LaHfZrN3 (space group P21/m)
functional: r²SCAN
absolute value of the nuclear quadrupole coupling constant of hafnium: 1241 MHz
max. NQR freq. (Hf): 256 MHz
V_zz at the Zr nucleus: 4.83 ×10²¹ V/m²
η_Q(Zr): 0.41
absolute value of the nuclear quadrupole coupling constant of zirconium: 20.6 MHz
max. NQR freq. (Zr): 5.98 MHz

CaLaPd (space group P21/c)
functional: r²SCAN
reflectivity for light of wavelength 450 nm: 46 %
reflectivity for light of wavelength 550 nm: 49 %
reflectivity for light of wavelength 633 nm: 57 %
reflectivity for light of wavelength 650 nm: 57 %

Ca3Rh4P4 (space group I-43m)
functional: r²SCAN
imaginary part of the interband dielectric function at 0.5 eV: 55
imaginary part of the interband dielectric function at 0.75 eV: 23
imaginary part of the interband dielectric function at 1 eV: 18
imaginary part of the interband dielectric function at 1.25 eV: 16
imaginary part of the interband dielectric function at 1.5 eV: 15
imaginary part of the interband dielectric function at 2 eV: 15

CaY3Pt4 (space group Pm)
functional: r²SCAN
reflectivity for light of wavelength 450 nm: 48 %
reflectivity for light of wavelength 550 nm: 44 %
reflectivity for light of wavelength 633 nm: 48 %
reflectivity for light of wavelength 650 nm: 48 %